| formula | symmetry | method | remark | result |
|---|---|---|---|---|
| C26H16N8O2 | No. 2 | r2SCAN+rVV10 | - | N 2p orbital occupancy per atom 3.5; mean energy of the filled nitrogen 2p states measured from the valence band edge -4.73 eV |
| MgGa7 | No. 225 | r²SCAN | - | theoretical energy band gap 0.00 eV |
| C11H12BrClN2O2 | No. 2 | r2SCAN+rVV10 | - | electron effective mass m_e* (17° off the b-axis) 2.3 m_0; m_e* at 20° from the (100) plane normal 7.2 m_0 |
| Na5Sm4Si4O16F | No. 82 | r²SCAN | 4f levels left out | dE_g/dP 60.9 meV/GPa; theoretical band-gap deformation potential dE_g/d ln V -6.66 eV; theoretical volume deformation potential of the minimum direct band gap -6.76 eV; bulk modulus 109 GPa |